{"compound": "Si3Ge", "space_group": "No. 115", "method": "GFN1-xTB (tight binding)", "frequency of the highest optical mode at Γ in the computed cell [cm⁻¹]": 435.2, "enthalpy of mixing ΔH_mix with respect to pure Fd-3m silicon and Fd-3m germanium [meV atom⁻¹]": -71.54}
{"compound": "Al2InGaP4", "space_group": "No. 111", "method": "CHGNet 0.3.0 (machine-learned potential)", "frequency of the highest optical mode at Γ in the computed cell [cm⁻¹]": 289.4, "mixing energy relative to In3GaP4 and Al3GaP4 in the P-43m structure [meV atom⁻¹]": -15.32}
{"compound": "Ca3AsSb", "space_group": "Pm-3m", "method": "MACE-MPA-0 (machine-learned potential)", "frequency of the highest optical mode at Γ in the computed cell [cm⁻¹]": 309.8}
{"compound": "Be4SeS3", "space_group": "No. 215", "method": "LAK", "frequency of the highest optical mode at Γ in the computed cell [cm⁻¹]": 666.3, "mixing energy relative to BeSe and BeS in the F-43m structure [meV atom⁻¹]": 14.32}